Calculated properties

Compound & Symmetry & Theory & Ca 3d partial density of states at the Fermi level per eV per Ca atom & Pt 5d partial density of states at the Fermi level per eV per Pt atom & Ag 4d partial density of states at the Fermi level per eV per Ag atom & Ga 4s partial density of states at the Fermi level per eV per Ga atom & Ga 4p partial density of states at the Fermi level per eV per Ga atom \\
\hline
Ca$_2$Pt$_4$AgGa$_3$ & P-4m2, #115 & DFT (r2SCAN) & 0.25 & 0.21 & 0.075 & 0.095 & 0.41 \\